{"compound": "SeO2", "space_group": "P42/mbc", "method": "GW (G0W0 from r2SCAN)", "calculated VBM–CBM gap [eV]": 5.59}
{"compound": "PdTe5", "space_group": "P-1", "method": "DFT (PBEsol)", "mean atomic volume [Å^3/atom]": 27.8}